Calculated properties

Ni6Pt24PbBi (P4/mmm) / r2SCAN / formation energy: -0.06 eV per atom
Na2ZrSe2 (P-3m1) / r2SCAN+rVV10 / computed bandgap energy: 0.00 eV
Y2ZrN3 (P-3m1) / r2SCAN / theoretical density: 6.33 g/cm3 / E_hull (compound itself excluded from the hull): 6 meV atom⁻¹ / cohesive energy per atom: 6.69 eV per atom / density of states at the Fermi level: 0.18 per eV per atom
CsTiTa2S6 (P6_3/mcm) / r2SCAN / volume: 26.7 A^3/atom